First-principles data

CsCuPo3Th [P2_1/m] by r2SCAN+rVV10 => magnetization M 0.00 Bohr magnetons per atom
CoFe2Pb [Cmcm] by r²SCAN => magnetization M 1.91 Bohr magnetons per atom
Ni3PSi5 [Imm2] by r²SCAN => ΔHf -0.27 eV per atom
In2ScSe6Tl3 [C2/m] by r2SCAN+rVV10 => formation energy with respect to competing phases 25 meV per atom